DFT results

When a short-circuited Ir(111)/Hf₀.₅Zr₀.₅O₂(111)/Ir(111) capacitor with the film in the ferroelectric Pca2_1 phase (6 cation planes thick, ordered alloy, fcc Ir strained to fit the film, abrupt single-domain model, polarization counted from cubic fluorite, polarized from bottom to top, with one O vacancy just above cation plane 1 from the bottom (by its place in the cubic fluorite), on a site that is fourfold in the bulk, one per 45 Å², neutral cell) is calculated with PBEsol on r²SCAN+rVV10 geometries (remark: not checked against measurements; includes a local reversal of the film's polarization), the energy of vacancy formation (uncorrected, O₂ reservoir at 0 K) is 3.65 eV.